PBEsol predicts that a neutral Si vacancy (next to 1 Mo, 2 Nb, 9 Si and 2 Ti) in TiNb2MoSi8 (C222) (24-atom cell) has an electronic DOS in a window of about ±0.4 eV centered on the Fermi energy of 0.380 states/eV per atom.
r2SCAN gives a substitutional P impurity at the Si site (next to 4 C) in SiC (Pmma) (1/16 substitution) an electronic DOS in a window of about ±0.4 eV centered on the Fermi energy of 0.194 states/eV per atom.